DFT results

DFT (r2SCAN) run on amorphous indium gallium oxide with an atomic In:Ga ratio of 2:1, In atom (bonded to 6 O; 2.64 Å from the defect) at an O vacancy (charge 0; the missing O was bonded to 2 In and 1 Ga; nearest metals In at 1.6 Å, Ga at 1.7 Å, In at 2.6 Å, In at 3.3 Å and In at 3.6 Å) (remark: not checked against measurements; a learned potential made the glass; with the core hole its sign may differ) finished: In 1s binding energy shift in the initial-state approximation, relative to the In mean in the pristine film = 0.42 eV, defect-induced initial-state shift in the In 1s binding energy of the same atom = 0.47 eV
DFT (r2SCAN) run on amorphous In-Zn oxide (In:Zn = 5:1), In atom (bonded to 6 O; 3.92 Å from the defect) at an O vacancy holding two H (charge 0; as two H on metals; the missing O was bonded to 3 In; nearest metals In at 1.8 Å, In at 2.2 Å, In at 2.3 Å, In at 3.1 Å and In at 3.3 Å) (remark: not checked against measurements; a learned potential made the glass; includes a lasting rearrangement of the glass; with the core hole its sign may differ) finished: In 1s binding energy shift in the initial-state approximation, relative to the In mean in the pristine film = -0.72 eV, defect-induced initial-state shift in the In 1s binding energy of the same atom = -0.33 eV
DFT (r2SCAN) run on amorphous In-Ga-Zn oxide (In:Ga:Zn = 3:2:1), In atom (bonded to 6 O; 3.94 Å from the defect) at an O vacancy holding one H (charge -1; as H on metal; the missing O was bonded to 2 In and 1 Ga; nearest metals Ga at 1.7 Å, In at 1.8 Å, In at 2.2 Å, Ga at 3.1 Å and Ga at 3.4 Å) (remark: not checked against measurements; a learned potential made the glass; it may ionize in a larger cell; metals trap two of the electrons, and in HSE06 such forms are almost never as stable as charge +1; without the cell's charged background, about 0.2 eV higher per unit of positive charge; with the core hole its sign may differ) finished: In 1s binding energy shift in the initial-state approximation, relative to the In mean in the pristine film = -0.09 eV, defect-induced initial-state shift in the In 1s binding energy of the same atom = -0.34 eV
DFT (r2SCAN) run on amorphous indium zinc oxide with an atomic In:Zn ratio of 2:1, In atom (with a share of the trapped electrons; neighbours O at 2.05, 2.12 and 2.35 Å; nearest metal In at 2.77 Å; 2.67 Å from the defect) at interstitial H (charge -1; as a hydroxyl; nearest metals Zn at 2.4 Å, Zn at 2.5 Å, In at 2.7 Å, In at 2.8 Å and In at 3.0 Å) (remark: not checked against measurements; a learned potential made the glass; metals trap two of the electrons, and in HSE06 such forms are almost never as stable as charge +1; includes a lasting rearrangement of the glass; without the cell's charged background, about 0.2 eV higher per unit of positive charge; with the core hole its sign may differ) finished: In 1s binding energy shift in the initial-state approximation, relative to the In mean in the pristine film = 0.54 eV, defect-induced initial-state shift in the In 1s binding energy of the same atom = 0.20 eV